First-principles data

1. Sn2FeSrBa2O9 in P3m1: r2SCAN magnetic moment 0.27 μB per atom
2. ScAlGe in P4/nmm: HSE06 density of states within about 0.2 eV of the Fermi level 0.418 states/eV per atom
3. Hf2PtS3Se3, sheet: LDA (remark: doubtful) electron affinity 5.11 eV
4. Ba3Pd2Zn4 in C2/m, (110) surface, 8.3 Å film: LDA surface energy 1.08 J/m²